{"formula": "Cu2Si2O5", "sg": "P-1, No. 2", "xc": "HSE06", "computed band gap [eV]": 3.81}
{"formula": "Cs2AgTaS4", "sg": "C2, No. 5", "xc": "HSE06", "computed minimum direct band gap [eV]": 3.51}
{"formula": "Ni2FeF6", "sg": "P42/mnm", "xc": "r2SCAN+U", "ρ [g/cc]": 4.60, "signed distance to the hull of all other phases (positive above) [meV atom⁻¹]": 4}
{"formula": "LaCoIn5", "sg": "P4/mmm", "xc": "r²SCAN", "ρ [g/cc]": 7.77, "signed distance to the hull of all other phases (positive above) [meV atom⁻¹]": 14, "cohesive energy of the solid [eV/atom]": 3.28, "N(E_F) [per eV per atom]": 0.44}
{"formula": "CoRu2Ga2Al", "sg": "P4/mmm", "xc": "r²SCAN", "ρ [g/cc]": 9.20, "signed distance to the hull of all other phases (positive above) [meV atom⁻¹]": 50, "cohesive energy of the solid [eV/atom]": 4.84, "N(E_F) [per eV per atom]": 0.66}
{"formula": "CuMnWS4", "sg": "P-42c", "xc": "r²SCAN", "mean atomic volume [Å3/atom]": 24.1}
{"formula": "Lu2BiO2", "sg": "I4/mmm, No. 139", "xc": "r²SCAN", "signed distance to the hull of all other phases (positive above) [meV atom⁻¹]": -51}
{"formula": "PaAu2Ge2", "sg": "C2/m, No. 12", "xc": "r²SCAN", "computed band gap [eV]": 0.00}
{"formula": "AuCdSn3", "sg": "R3m, No. 160", "xc": "r²SCAN", "magnetization M [μ_B/atom]": 0.00}
{"formula": "TaWN2", "sg": "Pmmn, No. 59", "xc": "r²SCAN", "magnetization M [μ_B/atom]": 0.00}
{"formula": "YbYSc2O6", "sg": "P21/m", "xc": "r²SCAN", "ρ [g/cc]": 6.14, "signed distance to the hull of all other phases (positive above) [meV atom⁻¹]": 32, "cohesive energy of the solid [eV/atom]": 6.86}
{"formula": "LaTh2H6", "sg": "P-3m1, No. 164", "xc": "r2SCAN+rVV10", "bulk modulus K [GPa]": 88}
{"formula": "ThPt5Ge", "sg": "R-3, No. 148", "case": "no spin", "xc": "r²SCAN", "ΔE_f [eV/atom]": -0.88}
{"formula": "BeSnF4", "sg": "P4/n, No. 85", "xc": "r2SCAN+rVV10", "computed minimum vertical gap of the isolated monolayer minus its band gap [eV]": 0.13, "ionisation energy of a free-standing layer [eV]": 6.78, "vacuum level offset ΔE_vac between the two sides of an isolated layer [eV]": 0.00, "computed bulk-to-monolayer band-gap widening [eV]": 0.98, "net sheet magnetisation of a free-standing layer [μB per nm²]": 0}
{"formula": "CoF3", "sg": "C2/c", "case": "transition: Néel", "lab value": "CoF3 (R-3c): Néel temperature = 460 K (Mössbauer spectroscopy)", "xc": "r2SCAN+U fit to orders, Monte Carlo", "T_N from exchange constants fitted to spin-configuration energies [K]": 372}
{"formula": "lithium thioantimonate (Li3SbS4)", "sg": "P-43m, No. 215", "xc": "r²SCAN", "computed minimum direct band gap [eV]": 3.15}